Simulation summary

cubic Y2O3 (space group Ia-3), interstitial O next to interstitial O, charge -2, atom: Y with 7 O at 2.16 to 2.48 Å, 2.2 Å from the defect; PBEsol ΔSCF on r2SCAN geometries (remark: such values missed their lab check, which had only other elements); Y 3d XPS chemical shift vs. the equivalent site in the defect-free crystal: -0.88 eV; Y 3d core-level shift with respect to the site-averaged pristine bulk value: -0.91 eV